Calculated properties

PBEsol + dilute-defect thermodynamics predicts that a Si interstitial (Si_i) in cubic trimolybdenum silicide (Mo3Si) [Pm-3n] (remark: not checked against measurements; a host atom left its site as it relaxed) has an E_f,eff (low T, stoichiometric composition) of 6.61 eV.

r2SCAN + dilute-defect thermodynamics gives an Os interstitial (Os_i) in tetragonal Os2Al3 [I4/mmm] (remark: not checked against measurements) an E_f,eff (low T, stoichiometric composition) of 7.20 eV.